Simulation summary

At the r2SCAN+rVV10 level, TaCl5 adsorbed on methylated amorphous SiO2 (a model of SiOCH), with 2.8 Si-CH3 and 1.4 OH per nm² (1.45 nm² cell) (remark: one patch of a glass that a learned potential made; the slab may have a lower form) shows a shortest distance from the molecule's Ta to the surface's O of 2.27 Å, a shortest distance from the molecule's Cl to the surface's H of 2.46 Å and a net Bader charge of the adsorbed molecule of -0.05 e.